Computed values

| compound | system | functional | remark | result |
|---|---|---|---|---|
| a-Si3N4 with 4.3 NH2/nm² and 4.3 NH/nm² | reaction N-H* + SiCl4 → N-SiCl3* + HCl, 1.16 nm² cell, gas at 10 Pa | transition-state theory on r2SCAN+rVV10 | this method missed its lab check on sticking probabilities; includes a surface proton's move; its edge-sharing tetrahedra may be unusually reactive; one patch of a glass that a learned potential made; the adsorbed by-product has given its proton to another atom; the slab has a lower form | log10 of the site-normalised net rate (s⁻¹) at 150 °C, parallel reactions not considered 3.5; log10 of the site-normalised net rate (s⁻¹) at 250 °C, parallel reactions not considered 2.9; log10 of the site-normalised net rate (s⁻¹) at 350 °C, parallel reactions not considered 2.5; log10 of the site-normalised net rate (s⁻¹) at 450 °C, parallel reactions not considered 2.2 |
| model SiOCH (amorphous SiO2, methylated, Si-CH3: 2.8/nm², OH: 1.4/nm²) after the step MoO2Br2 + O-H* → O-MoO2Br* + HBr | reaction MoO2Br* + H2 → MoHO2* + HBr, 1.45 nm² cell, gas at 10 Pa | transition-state theory on ωB97M-V//r2SCAN+rVV10 | not checked against measurements; one patch of a glass that a learned potential made; the slab may have a lower form | log10 of the site-normalised net rate (s⁻¹) at 150 °C, parallel reactions not considered -15.5; log10 of the site-normalised net rate (s⁻¹) at 250 °C, parallel reactions not considered -12.0; log10 of the site-normalised net rate (s⁻¹) at 350 °C, parallel reactions not considered -9.7; log10 of the site-normalised net rate (s⁻¹) at 450 °C, parallel reactions not considered -8.0 |
| a-HfO2 with an OH site density of 6.7 sites/nm² | reaction O-H* + HfCp(NMe2)3 → O-Hf(C5H5)(NMe2)2* + HNMe2 (HfCp(NMe2)3 = (cyclopentadienyl)tris(dimethylamido)hafnium) at a full inhibitor layer of hexanethiol (bound by HexSH + OH* → C6H13S* + H2O; 4.2 per nm²), less one molecule per cell,, 1.19 nm² cell, gas at 10 Pa | transition-state theory on r2SCAN+rVV10 | not checked against measurements; a surface atom is drawn up, over an unknown barrier; an unconfirmed saddle; one patch of a glass that a learned potential made; with estimated vibrations | log10 of the site-normalised net rate (s⁻¹) at 150 °C, parallel reactions not considered -19.8; log10 of the site-normalised net rate (s⁻¹) at 250 °C, parallel reactions not considered -17.4; log10 of the site-normalised net rate (s⁻¹) at 350 °C, parallel reactions not considered -15.8 |
| clean (100)-oriented TiN surface | reaction C6H6 → C6H5* + H* (by C-H scission, with the H going to the surface's N), 1.16 nm² cell, gas at 10 Pa | transition-state theory on optB88-vdW//r2SCAN+rVV10 | r2SCAN+rVV10 missed its lab check on sticking probabilities; its electronic state is in doubt; the product can fall back, so it assumes a further step that takes 1 s; with estimated vibrations | log10 of the site-normalised net rate (s⁻¹) at 150 °C, parallel reactions not considered -18.7; log10 of the site-normalised net rate (s⁻¹) at 250 °C, parallel reactions not considered -17.3; log10 of the site-normalised net rate (s⁻¹) at 350 °C, parallel reactions not considered -16.3; log10 of the site-normalised net rate (s⁻¹) at 450 °C, parallel reactions not considered -15.6 |